{"formula": "rhombohedral MoSTe", "sg": "R3m", "xc": "LDA", "volume [Å³ per atom]": 19.9}